DFT results

At the r2SCAN+rVV10 level, C16H6F10N2 in P-1, no. 2 shows a C24 of -3.7 GPa, a C25 of -0.8 GPa, a C26 of 5.5 GPa, a C34 of -5.1 GPa, a C35 of -1.2 GPa and a C36 of 2.1 GPa.
At the r2SCAN+rVV10 level, CrAsS3 in Pnma shows a closest As–S contact distance of 2.31 Å and a closest Cr–S contact distance of 2.35 Å.
At the DFT-r2SCAN level, Cu15AuZn4 in P4/mmm shows a Cu 3d orbital occupancy per atom of 9.8, a DOS-weighted average of E − E_F over occupied Cu 3d states of -3.14 eV, an Au 5d orbital occupancy per atom of 9.7, a DOS-weighted average of E − E_F over occupied Au 5d states of -5.26 eV, a Zn 3d orbital occupancy per atom of 10 and a DOS-weighted average of E − E_F over occupied Zn 3d states of -7.73 eV.
According to DFT-r2SCAN, Sn4Ir7B3 in P63/m, no. 176 has an unscreened Drude plasma energy of 2.45 eV, a lowest principal unscreened plasma frequency of 2.19 eV, an energy of the lowest-lying plasmon of 22.12 eV, an opaque-surface solar absorptance α_sol of 48 %, a luminous transmittance T_lum for a 10 nm thin film of 29 % and a hyperbolic window width of 0.00 eV.
At the DFT-r2SCAN level, Zn2VIO7 in Pc shows a mean Bader atomic volume of zinc of 9.4 Å^3, a mean Bader atomic volume of vanadium of 7.4 Å^3, a mean Bader atomic volume of iodine of 16.0 Å^3 and a mean Bader atomic volume of oxygen of 14.3 Å^3.
At the DFT-r2SCAN level, Cu4PtLa2Ge3 in P-4m2, no. 115 shows an interband imaginary permittivity ε″ at 0.5 eV of 49, an interband imaginary permittivity ε″ at 0.75 eV of 44, an interband imaginary permittivity ε″ at 1 eV of 35, an interband imaginary permittivity ε″ at 1.25 eV of 29, an interband imaginary permittivity ε″ at 1.5 eV of 23 and an interband imaginary permittivity ε″ at 2 eV of 16.
At the DFT-r2SCAN level, PdAu3Zn4 in Pmma shows a closest Au–Zn contact distance of 2.68 Å and a closest Pd–Zn contact distance of 2.68 Å.
At the r2SCAN shifted to the HSE06 gap level, PuMgNa2S4 in P2/m, no. 10 shows a theoretical onset–gap separation (E_onset − E_gap) of 0.05 eV, a threshold energy for direct absorption of 10 per micrometer of 2.80 eV, an absorption coefficient at 589 nm from direct transitions of 1.3 per μm and an ideal solar conversion efficiency of a 0.5 micron thick PV cell without phonon-assisted absorption of 20.5 %.